Task: estimate the MACE-MPA-0 (machine-learned potential) result for In_Sn in AuCuSnBi [P3m1, No. 156] (substitution level 1/9).
Answer: ΔE_sub 0.0 eV

Task: estimate the GGA-PBEsol result for B_Sn in gray tin (Sn) (substitution level 1/32) (remark: doubtful).
Answer: ΔE_sub 1.4 eV

Q: What does GGA-PBEsol give for Pb_Ga (site 1 of 3) in ordered In0.25Ga0.75N [P3m1, No. 156] (substitution level 1/12)?
A: The ΔE_sub is 3.6 eV.

Q: What does GGA-PBE give for O_N (site 4 of 5) in ordered Sc0.4In0.4Ga0.2N [Cm, No. 8] (substitution level 1/15) (remark: doubtful: it includes the strain energy of another functional's geometry)?
A: The ΔE_sub is -1.9 eV.

Q: What does rev-vdW-DF2 give for S_O (next to 1 Hf, 1 Ti and 1 Zr) in ordered Hf0.5Zr0.25Ti0.25O2 [C222, No. 21] (substitution level 1/32) (remark: doubtful: it includes the strain energy of another functional's geometry)?
A: The ΔE_sub is 4.2 eV.

Task: estimate the WC result for I substituting for Se in Sc2O2Se [I4/mmm] (1 in 5) (remark: doubtful: it includes the strain energy of another functional's geometry).
Answer: ΔE_sub 0.9 eV

Q: What does PET-MAD-S 1.6 (machine-learned potential) give for Zr substituting for Ca in CaCu5 [P6/mmm] (1 in 6)?
A: The ΔE_sub is 0.5 eV.

Q: What does MACE-MPA-0+D3(BJ) (machine-learned potential) give for Cd_Ga (next to 1 Ga, 2 Se and 1 Te) in Ga3Te2Se [C2/m, No. 12] (substitution level 1/18)?
A: The ΔE_sub is 0.2 eV.

Q: What does PET-OMAD-S (machine-learned potential) give for P_C (site 2 of 2) in Si4C3Ge [P-4m2, No. 115] (substitution level 1/12)?
A: The ΔE_sub is 1.4 eV.

Task: estimate the PBE+D3(BJ) result for Bi_W (site 2 of 2) in ordered Ta0.5Nb0.5WS4 [P1, No. 1] (substitution level 1/4).
Answer: ΔE_sub 4.5 eV

Q: What does r²SCAN give for Sn substituting for Sb in Cu3SbSe4 [I-42m] (1 in 4)?
A: The ΔE_sub is -1.0 eV.

Task: estimate the r²SCAN result for As_Si (site 1 of 2) in tr6-CaSi2 (substitution level 1/16).
Answer: ΔE_sub 0.2 eV

Task: estimate the GGA-PBEsol result for Fe_Mo in ordered W0.5Mo0.5S2 [P-6m2, No. 187] (biaxial ε∥ = +2% on (0001), doping level 1/4) (remark: doubtful: it includes the strain energy of another functional's geometry).
Answer: ΔE_sub 2.9 eV

Task: estimate the MACE-MPA-0 (machine-learned potential) result for Cd substituting for Sc (next to 4 S and 2 Se) in a sheet of Sc4S3Se3 (1 in 8).
Answer: ΔE_sub 3.1 eV

Task: estimate the PET-OMat-S (machine-learned potential) result for Cd_Al (next to 9 Al and 3 Mo) in MoAl5 [P-1, No. 2] (substitution level 1/30).
Answer: ΔE_sub 1.2 eV

Q: What does PET-OMat-S (machine-learned potential) give for Ga_Sn in SnGe9Si2 [P3m1, No. 156] (substitution level 1/4)?
A: The ΔE_sub is -0.3 eV.

Q: What does GGA-PBE give for N substituting for S (next to 3 Cr) in WCrS2Se2 [P3m1] (1 in 8) (remark: doubtful: it includes the strain energy of another functional's geometry)?
A: The ΔE_sub is 1.7 eV.

Task: estimate the r²SCAN result for O_N (site 2 of 4) in Si2GeN4 [P21/m, No. 11] (substitution level 1/16).
Answer: ΔE_sub 1.1 eV

Task: estimate the GGA-PBEsol result for Sn substituting for Ga in InGaZnO4 [R3m] (1 in 4).
Answer: ΔE_sub 1.9 eV

Task: estimate the LDA result for Bi_Mo (site 2 of 2) in WMo2S6 [Cm, No. 8] (substitution level 1/6) (remark: doubtful: it includes the strain energy of another functional's geometry).
Answer: ΔE_sub 6.4 eV

Q: What does GGA-PBE give for substitutional vanadium on the Ge site in Sn2HfGeN4 [Cm, No. 8] (substitution level 1/4)?
A: The ΔE_sub is -1.4 eV.

Task: estimate the r2SCAN+D3(BJ) result for Hf_Ti in LiLaTi2O6 [Pmm2, No. 25] (substitution level 1/8) (remark: doubtful: it includes the strain energy of another functional's geometry).
Answer: ΔE_sub -0.7 eV

Q: What does LDA give for Ag_Ni in Co3NiSi8 [Pm-3m, No. 221] (substitution level 1/4) (remark: doubtful: it includes the strain energy of another functional's geometry)?
A: The ΔE_sub is 2.9 eV.

Q: What does PET-OMat-S (machine-learned potential) give for Ga_Al (site 2 of 5) in CuAl7 [P2/m, No. 10] (substitution level 1/28)?
A: The ΔE_sub is 0.1 eV.